Task: estimate the r2SCAN meta-GGA result for a La atom occupying a Zr lattice site next to an Y atom occupying a Zr lattice site in monoclinic ZrO₂ in #14 (charge 0) (remark: such values missed their lab check).
Answer: initial-state chemical shift of the oxygen 1s binding energy, referenced to the perfect lattice, for the atom with the higher value of 2 distinct kinds lying 3.2 Å from the centre of the defect -0.11 eV, ΔE_B(O 1s) w.r.t. perfect bulk (initial-state approx., 1 atom, 3.4 Å from defect center) 0.04 eV, ΔE_B(O 1s) w.r.t. perfect bulk (initial-state approx., 1 atom, 3.6 Å from defect center) -0.09 eV, oxygen 1s initial-state core-level shift (CLS) in binding energy with respect to the pristine crystal, for the one atom with the lower value among 2 inequivalent types 4.0 Å from the center of the defect -0.22 eV, initial-state chemical shift of the oxygen 1s binding energy, referenced to the perfect lattice, for the atom with the higher value of 2 distinct kinds lying 4.0 Å from the centre of the defect 0.10 eV and ΔE_B(O 1s) w.r.t. perfect bulk (initial-state approx., 1 atom, 4.4 Å from defect center) -0.25 eV